crystal  system  functional  remark  result
amorphous Al2O3 with 7.2 OH/nm²  acetic acid adsorbed, lateral cell area: 1.11 nm²  transition-state theory on HSE06-D3(BJ)//r²SCAN+rVV10  not checked against measurements; includes a surface proton's move; one patch of a glass that a learned potential made; the slab has a lower form  Arrhenius activation energy of molecular desorption (250 °C) 1.36 eV; log10 of the rate constant of molecular desorption in s⁻¹ (150 °C) 2.2; log10 of the rate constant of molecular desorption in s⁻¹ (250 °C) 5.3; log10 of the rate constant of molecular desorption in s⁻¹ (350 °C) 7.4; log10 of the rate constant of molecular desorption in s⁻¹ (450 °C) 8.9
amorphous TiO2 with 4.1 OH per nm²  bis(ethylcyclopentadienyl)ruthenium adsorbed on a full inhibitor layer of acetylacetone (enol) (bound by Hacac + OH* → C5H7O2* + H2O; 2.0 per nm²), less one molecule per cell,, 1.46 nm² cell  transition-state theory on r²SCAN+rVV10  not checked against measurements; one patch of a glass that a learned potential made; with estimated vibrations  Arrhenius activation energy of molecular desorption (250 °C) 0.86 eV; log10 of the prefactor of molecular desorption in s⁻¹ (250 °C) 18.2; log10 of the rate constant of molecular desorption in s⁻¹ (150 °C) 7.9; log10 of the rate constant of molecular desorption in s⁻¹ (250 °C) 9.9; log10 of the rate constant of molecular desorption in s⁻¹ (350 °C) 11.2
bare tungsten(110)  bis(cyclopentadienyl)dimethylhafnium adsorbed on a full inhibitor layer of butanethiol (bound by BuSH → C4H9* + S* + ½ H2; 2.7 per nm²), lateral cell area: 1.48 nm²  transition-state theory on rev-vdW-DF2//r²SCAN+rVV10  not checked against measurements; with estimated vibrations  Arrhenius activation energy of molecular desorption (250 °C) 0.57 eV; log10 of the rate constant of molecular desorption in s⁻¹ (150 °C) 10.9; log10 of the rate constant of molecular desorption in s⁻¹ (250 °C) 12.3
bare ruthenium(0001)  methoxo(methyl)bis(methylcyclopentadienyl)hafnium adsorbed on a full inhibitor layer of (dimethylamino)trimethylsilane (bound by SiMe3(NMe2) → SiC5H14N* + ½ H2; 1.9 per nm²), less one molecule per cell,, lateral cell area: 1.57 nm²  transition-state theory on rev-vdW-DF2//r²SCAN+rVV10  not checked against measurements; with estimated vibrations  Arrhenius activation energy of molecular desorption (250 °C) 1.21 eV; log10 of the rate constant of molecular desorption in s⁻¹ (150 °C) 6.9; log10 of the rate constant of molecular desorption in s⁻¹ (250 °C) 9.7; log10 of the rate constant of molecular desorption in s⁻¹ (350 °C) 11.6